At the DFT-r2SCAN level, PuVO5 (C2/c) shows a m_h at 3° to [001] of 1.8 m₀, a m* of holes at 3° from the normal to (100) of 7.0 m₀ and a m*_h,b of 7.6 m₀.
At the r2SCAN+rVV10 level, KTlSiSe3 (C2/m) shows a m*_h,b of 0.52 m₀, an effective mass of holes in the a direction of 2.1 m₀ and an out-of-plane hole effective mass (⊥ ab) of 3.5 m₀.
At the DFT-r2SCAN level, LiCeClF4 (C2/m) shows a c-axis hole effective mass of 0.72 m₀.
According to DFT-r2SCAN, BaZnO2 (Pna21) has a c-axis hole effective mass of 4.5 m₀, an effective mass of holes in the a direction of 6.8 m₀ and a m*_h,b of 8.3 m₀.
At the DFT-r2SCAN level, Cs2PdCl2F4 (I4/mmm) shows an effective hole mass parallel to the ab plane of 3.9 m₀ and a c-axis hole effective mass of 3.6 m₀.
At the r2SCAN+U+rVV10 level, MoAs2O7 (P21/c) shows a m*_h,b of 1.3 m₀ and an effective hole mass along a direction tilted 16° from the normal to the a–b plane of 24 m₀.
At the r2SCAN+rVV10 level, C4H5CdClN2O3 (P21/c) shows an effective mass of holes in the a direction of 48 m₀.
According to r2SCAN+rVV10, AlPSe (C2/m) has an effective hole mass along a direction tilted 7° from the normal to the a–b plane of 0.69 m₀, a m*_h,b of 0.75 m₀ and a hole effective mass at 7 degrees from the crystallographic a direction of 2.9 m₀.
At the r2SCAN+rVV10 level, ZnGa2Te2Se2 (P1) shows an effective mass of holes at an angle of 18° to [01−1] of 0.20 m₀, a hole effective mass at 2 degrees from the crystallographic a direction of 0.89 m₀ and an effective hole mass at 18 degrees from the direction perpendicular to the a–c plane of 6.3 m₀.